Calculated properties

| Formula | Case | Theory | Remark | Result |
|---|---|---|---|---|
| amorphous Ga-Zn oxide (Ga:Zn = 2:1) | Ga atom (bonded to 4 O at 1.80 to 1.89 Å) (the lower in coupling of 2 such), defect-free, quenched sample 3 | LAK on r2SCAN geometries | such values missed their lab check; a learned potential made the glass | quadrupole interaction constant C_Q of the ⁷¹Ga nucleus -16.3 MHz |
| amorphous form of Ga$_2$O$_3$ | Ga atom (bonded to 4 O; to 5 O without the defect; 2.50 Å from the defect) at interstitial H (charge -1; as a hydroxyl; nearest metals Ga at 2.3 Å, Ga at 2.3 Å, Ga at 2.4 Å, Ga at 2.5 Å and Ga at 2.9 Å) | LAK on r2SCAN geometries | such values missed their lab check; a learned potential made the glass; metals trap two of the electrons; includes a lasting rearrangement of the glass | quadrupole interaction constant C_Q of the ⁷¹Ga nucleus 16.6 MHz |
| non-crystalline In-Ga oxide of metal composition In:Ga = 1:5 | Ga atom (bonded to 4 O; 3.43 Å from the defect) at interstitial H (charge -1; as a hydroxyl; nearest metals Ga at 2.4 Å, Ga at 2.5 Å, Ga at 2.5 Å, Ga at 2.7 Å and Ga at 2.8 Å) | HSE06 on r2SCAN geometries | such values missed their lab check; a learned potential made the glass; metals trap two of the electrons, and in HSE06 such forms are almost never as stable as charge +1; the sign means little, as η is near 1 | quadrupole interaction constant C_Q of the ⁷¹Ga nucleus 8.0 MHz |
| amorphous mixed oxide of indium, gallium and zinc in the atomic proportions 3:2:1 | Ga atom (bonded to 4 O; 3.31 Å from the defect) at an O vacancy holding one H (charge -1; as H on metal; the missing O was bonded to 2 In, 1 Ga and 1 Zn; nearest metals Ga at 1.9 Å, Zn at 2.1 Å, In at 2.2 Å, In at 2.4 Å and In at 3.6 Å) | LAK on r2SCAN geometries | such values missed their lab check; a learned potential made the glass; it may ionize in a larger cell; metals trap two of the electrons, and in HSE06 such forms are almost never as stable as charge +1 | quadrupole interaction constant C_Q of the ⁷¹Ga nucleus 16.1 MHz |
| non-crystalline Ga-Zn oxide of metal composition Ga:Zn = 1:1 | Ga atom (bonded to 4 O; 2.16 Å from the defect) at an O vacancy (charge +2; the missing O was bonded to 2 Ga and 1 Zn; nearest metals Zn at 1.6 Å, Ga at 2.2 Å, Ga at 2.6 Å, Zn at 3.2 Å and Ga at 3.3 Å) | HSE06 on r2SCAN geometries | such values missed their lab check; a learned potential made the glass; includes a lasting rearrangement of the glass | quadrupole interaction constant C_Q of the ⁷¹Ga nucleus 21.9 MHz |
| amorphous In-Ga oxide (In:Ga = 1:1) | Ga atom (bonded to 5 O; 3.47 Å from the defect) at an O vacancy (charge 0; the missing O was bonded to 3 In and 1 Ga; nearest metals Ga at 1.5 Å, In at 2.0 Å, In at 2.4 Å, In at 2.5 Å and Ga at 3.5 Å) | HSE06 on r2SCAN geometries | such values missed their lab check; a learned potential made the glass | quadrupole interaction constant C_Q of the ⁷¹Ga nucleus -11.8 MHz |
| non-crystalline Ga-Zn oxide of metal composition Ga:Zn = 5:1 | Ga atom (neighbours O at 1.84, 1.84 and 1.87 Å; H at 1.55 Å; nearest metal Ga at 2.78 Å; 1.55 Å from the defect) at an O vacancy holding two H (charge 0; as two H on metals; the missing O was bonded to 3 Ga; nearest metals Ga at 1.7 Å, Ga at 1.9 Å, Ga at 2.3 Å, Ga at 3.3 Å and Ga at 3.4 Å) | LAK on r2SCAN geometries | such values missed their lab check; a learned potential made the glass | quadrupole interaction constant C_Q of the ⁷¹Ga nucleus -27.3 MHz; quadrupolar asymmetry parameter η$_Q$ 0.71 |
| amorphous mixed oxide of indium, gallium and zinc in the atomic proportions 1:4:1 | Ga atom (bonded to 4 O; 3.49 Å from the defect) at an O vacancy holding one H (charge +1; as H on metal; the missing O was bonded to 1 In, 1 Ga and 1 Zn; nearest metals Ga at 1.9 Å, In at 2.1 Å, Zn at 2.2 Å, Ga at 3.5 Å and Zn at 3.6 Å) | LAK on r2SCAN geometries | such values missed their lab check; a learned potential made the glass | quadrupole interaction constant C_Q of the ⁷¹Ga nucleus -14.7 MHz |